First-principles data

According to GGA-PBE, hexagonal NaSnN in P6₃mc has a crystallographic density D_x of 4.78 g/cm³, a formation energy ΔE_cp relative to the most competing phases of 82 meV atom⁻¹ and an atomisation energy per atom of 3.25 eV atom⁻¹.
At the r²SCAN level, Mg3SeO6 in R-3 shows a crystallographic density D_x of 4.04 g/cm³, a formation energy ΔE_cp relative to the most competing phases of 14 meV atom⁻¹ and an atomisation energy per atom of 4.59 eV atom⁻¹.
At the GGA-PBE level, orthorhombic LaOs₂B₂ in Fddd shows a crystallographic density D_x of 11.59 g/cm³, an atomisation energy per atom of 7.15 eV atom⁻¹ and a N(E_F) of 0.35 per eV per atom.
According to r²SCAN, wurtzite CdO in P63mc has a crystallographic density D_x of 6.56 g/cm³, a formation energy ΔE_cp relative to the most competing phases of 78 meV atom⁻¹ and an atomisation energy per atom of 3.13 eV atom⁻¹. Measurements on CdO (cubic, Fm-3m) find a density of 8.238 g/cm³ (300 K, X-ray cell volume) and a cohesive energy of 3.1916 eV per atom (0 K).
At the r²SCAN+rVV10 level, orthorhombic perovskite calcium zirconium sulfide shows a crystallographic density D_x of 3.44 g/cm³, a formation energy ΔE_cp relative to the most competing phases of 18 meV atom⁻¹ and an atomisation energy per atom of 5.54 eV atom⁻¹.
At the r²SCAN level, CaCu5-type LaCu5 in P6/mmm shows a crystallographic density D_x of 8.13 g/cm³, a formation energy ΔE_cp relative to the most competing phases of -13 meV atom⁻¹, an atomisation energy per atom of 4.04 eV atom⁻¹ and a N(E_F) of 0.61 per eV per atom.
At the r²SCAN+rVV10 level, hexagonal Rb₅I₄Br in P6̄m2 shows a crystallographic density D_x of 3.59 g/cm³, a formation energy ΔE_cp relative to the most competing phases of 17 meV atom⁻¹ and an atomisation energy per atom of 2.89 eV atom⁻¹.
According to r²SCAN, tetragonal GdAg₂Hg₄ in I4/mmm has a crystallographic density D_x of 12.90 g/cm³, a formation energy ΔE_cp relative to the most competing phases of 53 meV atom⁻¹, an atomisation energy per atom of 1.84 eV atom⁻¹ and a N(E_F) of 0.34 per eV per atom.
According to GGA-PBE, tetragonal CeTiSi in P4/nmm has a crystallographic density D_x of 5.73 g/cm³, a formation energy ΔE_cp relative to the most competing phases of 58 meV atom⁻¹, an atomisation energy per atom of 5.29 eV atom⁻¹ and a N(E_F) of 1.66 per eV per atom.
At the r²SCAN level, tetragonal K₇Ni₃O₆ in P4/mmm shows a crystallographic density D_x of 2.67 g/cm³ and an atomisation energy per atom of 3.54 eV atom⁻¹.
According to GGA-PBE, hexagonal CaPt in P6₃/mmc has a crystallographic density D_x of 7.91 g/cm³, a formation energy ΔE_cp relative to the most competing phases of -3 meV atom⁻¹, an atomisation energy per atom of 4.61 eV atom⁻¹ and a N(E_F) of 0.33 per eV per atom.
According to r²SCAN, orthorhombic sodium metaniobate in Pmc2₁ has a crystallographic density D_x of 4.58 g/cm³, a formation energy ΔE_cp relative to the most competing phases of -49 meV atom⁻¹ and an atomisation energy per atom of 5.95 eV atom⁻¹. Experiment gives NaNbO3 (orthorhombic, Pbcm) a density of 4.55 g/cm³.